transition-state theory on r²SCAN+rVV10 (no better than guessing on published processes) run on bare Ru(0001) vs. a-SiO2 (4.1 OH/nm²), initial uptake of HfI4 after the inhibitor butanal (100 Pa; a full layer wherever it stays), precursor at 10 Pa (remark: this method missed its lab check on sticking probabilities; first steps on ideal surfaces, not a film's selectivity; one patch of a glass that a learned potential made; the reference surface relaxed to a lower form; the slab has a lower form; this approach missed its lab check on selectivity; uptake on Ru(0001) is rough) finished: decadic logarithm of the uptake rate ratio r(Ru(0001))/r(SiO2) at 150 °C = -2.5, decadic logarithm of the uptake rate ratio r(Ru(0001))/r(SiO2) at 250 °C = -3.0